DFT-r2SCAN run on InZn3Ag12 (space group P4/mmm) finished: average Bader volume of Ag = 17.6 Å^3, average Bader volume of Zn = 13.9 Å^3, average Bader volume of In = 18.1 Å^3
r²SCAN+rVV10 run on cubic perovskite caesium calcium bromide finished: ratio of bulk to shear moduli (K/G) = 1.78, longitudinal sound velocity = 3.36 km/s, transverse sound velocity = 1.90 km/s, Debye-averaged speed of sound = 2.12 km/s, Debye temperature = 191 K, minimum lattice thermal conductivity κ_min = 0.36 W m⁻¹ K⁻¹
DFT-r2SCAN run on trimagnesium diphosphide (Mg3P2) (space group R-3c) finished: electron band mass = 0.62 m0
DFT-r2SCAN run on Pb3Pt2PdLa3 (space group P-62m) finished: atomic volume = 25 A^3/atom
r²SCAN+rVV10 run on TaFeTe2 (space group Cm) finished: density of states effective mass of holes = 3.7 m0, effective density of states for holes at T = 300 K = 1.7e+20 per cm³, energy separation to the next valence band of the same spin = 0.17 eV
r²SCAN shifted to the HSE06 gap run on NiCaOTe (space group P2_1/m) finished: n∞ = 3.53, optical dielectric constant = 12.4, real part of the complex refractive index at 589 nm = 3.93, optical anisotropy Δn in the long-wavelength limit = 1.375, Δn at 589 nm = 0.924, optical absorption edge at 1 μm⁻¹ (direct transitions only) = 1.54 eV
r²SCAN+U run on Ni2PdTiO6 (space group R3) finished: magnetic moment = 0.0 μ_B/atom
DFT-r2SCAN run on BiYbO2I (space group P2_1/m) finished: formation enthalpy = -2.0 eV/atom